Calculated properties

## La3SnN2 (I4/mmm)
MACE-MPA-0 (machine-learned potential) results
E_form: -1.16 eV/atom

## AgIn2Sb (P4/mmm)
r2SCAN results
E_form: 0.09 eV/atom

## Cu2HgGeSe2Te2 (Amm2)
PET-MAD-S 1.6 (machine-learned potential) results
E_form: -0.21 eV/atom

## HfAu4Hg (C2/m)
HSE06 results
E_form: -0.29 eV/atom

## Ir3Si4 (R-3m)
RPA@r²SCAN results
remark: doubtful: it includes the strain energy of another functional's geometry
E_form: -0.46 eV/atom

## Sr2AuGa (R3m)
MS-B86bl results
remark: doubtful: it includes the strain energy of another functional's geometry
E_form: -0.57 eV/atom

## MnFe8Ni3 (Pmmm)
PBEsol results
E_form: 0.07 eV/atom

## GeBi2Te4 (I-4m2)
r²SCAN+rVV10 results
E_form: -0.06 eV/atom
experiment: GeBi2Te4 (R-3m): formation enthalpy -114 kJ/mol